{"formula": "TiSe3", "sg": "P21/m", "case": "P substituting for Se (site 3 of 3), 1 in 24", "xc": "MACE-MPA-0+D3(BJ) (machine-learned potential)", "substitution energy [eV]": 0.98}
{"formula": "Sc-Ru-Ga compound ScRu2Ga2", "sg": "P4/mbm", "case": "Cd_Ga defect, 1-in-12 replacement", "xc": "HSE", "substitution energy [eV]": 1.46}
{"formula": "Ti7GaN2", "sg": "Fm-3m", "case": "P substituting for N, 1 in 8", "xc": "SevenNet-0 (machine-learned potential)", "substitution energy [eV]": 3.49}
{"formula": "Ti2Ag", "sg": "I4/mmm", "case": "As substituting for Ti, 1 in 18", "xc": "GGA-PBEsol", "substitution energy [eV]": -1.07}
{"formula": "TiS3", "sg": "P21/m", "case": "Al substituting for S (site 2 of 3), 1 in 24", "xc": "r²SCAN+rVV10", "remark": "doubtful: it includes the strain energy of another functional's geometry", "substitution energy [eV]": 0.61}
{"formula": "NbMo3Se6Te2", "sg": "P3m1", "case": "I substituting for Te (site 1 of 2), 1 in 8", "xc": "rVV10", "substitution energy [eV]": 0.54}
{"formula": "CdI2-type S2Si", "case": "Ni_Si defect, 1-in-9 replacement", "xc": "MACE-MPA-0 (machine-learned potential)", "remark": "doubtful: it includes the strain energy of another functional's geometry", "substitution energy [eV]": 0.87}
{"formula": "stannite CdCu2S4Sn", "case": "Pd_Cu defect, 1-in-8 replacement", "xc": "r²SCAN+rVV10", "substitution energy [eV]": 1.06}